First-principles data

hexagonal HfTe2 [P6_3mc] by mBEEF → electronic density of states near the Fermi level (within about 0.2 eV) 0.213 states/eV per atom
YRu3Ni2 [P6/mmm], on the lattice of YFe3Ni2 by v2-sregTM → electronic density of states near the Fermi level (within about 0.2 eV) 0.858 states/eV per atom, largest on-site spin moment 0.000 Bohr magnetons
rhombohedral YNiAl4Sn2 [R-3m], fixed YNiAl4Ge2 cell by GGA-PBEsol → electronic density of states near the Fermi level (within about 0.2 eV) 0.216 states/eV per atom
cubic AsCu3 [Pm-3m] by WC → electronic density of states near the Fermi level (within about 0.2 eV) 0.285 states/eV per atom
tetragonal Cu8Ge [I4/mmm] by GGA-PBEsol → electronic density of states near the Fermi level (within about 0.2 eV) 0.268 states/eV per atom
monoclinic Ag3In2 [C2/m] by GGA-PBEsol → electronic density of states near the Fermi level (within about 0.2 eV) 0.276 states/eV per atom
cubic Zr4AsP3 [Pm-3m] by GGA-PBEsol (remark: doubtful) → electronic density of states near the Fermi level (within about 0.2 eV) 0.428 states/eV per atom
Nb2MoRu4Ag [P4/mmm] by rSCAN → electronic density of states near the Fermi level (within about 0.2 eV) 0.782 states/eV per atom
AgZn5 [P4/mmm] by LAK → electronic density of states near the Fermi level (within about 0.2 eV) 0.253 states/eV per atom
Ni7Ag [Fm-3m], on the lattice of Cu7Ag by HSE12 (remark: doubtful: the run may have ended in a false, metastable or unconverged electronic or spin state) → electronic density of states near the Fermi level (within about 0.2 eV) 0.314 states/eV per atom, near-EF spin polarization -28.69 %, largest on-site spin moment 1.048 Bohr magnetons
BaMgAgGa [R3m], +1.2% uniaxial strain along [0001] by r²SCAN → electronic density of states near the Fermi level (within about 0.2 eV) 0.603 states/eV per atom, average Fermi velocity 3.705 10⁵ m/s, stress along the uniaxial loading direction (positive for tension) 0.646 GPa
orthorhombic PdSe2 [Pnnm], fixed NiSe2 cell by optB88-vdW → electronic density of states near the Fermi level (within about 0.2 eV) 0.545 states/eV per atom
tetragonal Ca5PdAu4 [P4/mmm] by DFT-LDA (remark: doubtful: the k-mesh, or the interpolation on it, may be too coarse) → electronic density of states near the Fermi level (within about 0.2 eV) 0.511 states/eV per atom
rhombohedral NbCr4Mo2 [R-3m], fixed VCr4Mo2 cell by SG4 → electronic density of states near the Fermi level (within about 0.2 eV) 0.613 states/eV per atom
monoclinic Ni2AgCu5 [C2/m], (010)-plane biaxial strain: -1% by HISS → electronic density of states near the Fermi level (within about 0.2 eV) 0.213 states/eV per atom, near-EF spin polarization -11.67 %, largest on-site spin moment 0.946 Bohr magnetons
orthorhombic Lu2AuCu [Pmc2_1] by TM → electronic density of states near the Fermi level (within about 0.2 eV) 0.731 states/eV per atom
B2 CoGa [Pm-3m], +1.5% biaxial strain in the (111) plane by HSE → electronic density of states near the Fermi level (within about 0.2 eV) 0.276 states/eV per atom, average Fermi velocity 3.632 10⁵ m/s, strain energy Es 5.745 meV per atom, direction-averaged in-plane stress σip (positive for tension) 5.339 GPa
rhombohedral Ag3Ru4 [R-3m], biaxially strained by +2% in the (0001) plane, cell otherwise fixed by GGA-PBEsol → electronic density of states near the Fermi level (within about 0.2 eV) 0.988 states/eV per atom, strain energy Es 18.06 meV per atom, direction-averaged in-plane stress σip (positive for tension) 9.603 GPa
tetragonal La2Ir3CuGa4 [P-4m2] by optPBE-vdW → electronic density of states near the Fermi level (within about 0.2 eV) 0.731 states/eV per atom
rhombohedral MoPdGe2Si2 [R-3m] by r²SCAN → electronic density of states near the Fermi level (within about 0.2 eV) 0.508 states/eV per atom
tetragonal Sc2TiAs3 [I4/mmm] by HSE03 → electronic density of states near the Fermi level (within about 0.2 eV) 0.311 states/eV per atom
rhombohedral Ti2Se3 [R-3m], +1% strain applied along the [11-20] axis by HSE → electronic density of states near the Fermi level (within about 0.2 eV) 0.413 states/eV per atom
triclinic AlCo2Cu4 [P1] by r²SCAN → electronic density of states near the Fermi level (within about 0.2 eV) 0.486 states/eV per atom, near-EF spin polarization -40.14 %, largest on-site spin moment 1.680 Bohr magnetons
trigonal CoNiIr [P3m1] by GGA-PBEsol → electronic density of states near the Fermi level (within about 0.2 eV) 1.448 states/eV per atom, average Fermi velocity 2.825 10⁵ m/s, near-EF spin polarization -25.25 %, largest on-site spin moment 1.680 Bohr magnetons
Hf2CSe MAX phase by DFT-LDA → electronic density of states near the Fermi level (within about 0.2 eV) 0.164 states/eV per atom
trigonal Ti3S4SeTe [P3m1] by rev-vdW-DF2 → electronic density of states near the Fermi level (within about 0.2 eV) 0.347 states/eV per atom
α-Fe, (110)-plane biaxial strain: +1% by LDA (VWN) → electronic density of states near the Fermi level (within about 0.2 eV) 0.994 states/eV per atom, average Fermi velocity 4.100 10⁵ m/s, near-EF spin polarization 41.28 %, largest on-site spin moment 2.095 Bohr magnetons [measured: unstrained Fe (Im-3m): ordered moment = 2.18 μB (for Fe, net of 3d and 4s parts, neutron diffraction)]
cubic Cs2NaZnF6 [Fm-3m] by GGA-PBEsol (remark: doubtful: the average over energy may be far from the value at the Fermi level itself, and can even change the other way) → electronic density of states near the Fermi level (within about 0.2 eV) 0.953 states/eV per atom
tetragonal Ca2Pd4As3Sb [P-4m2] by HSE → electronic density of states near the Fermi level (within about 0.2 eV) 0.406 states/eV per atom
Ni5CuGa4 [P4/mmm] by revTPSS → electronic density of states near the Fermi level (within about 0.2 eV) 0.471 states/eV per atom
L12 TaCo3, shear strain of +2.25% between the [001] and [110] directions by WC+SOC → electronic density of states near the Fermi level (within about 0.2 eV) 0.980 states/eV per atom, average Fermi velocity 2.515 10⁵ m/s
trigonal Nb2Cr3Mo4 [P-3m1] by HISS → electronic density of states near the Fermi level (within about 0.2 eV) 0.425 states/eV per atom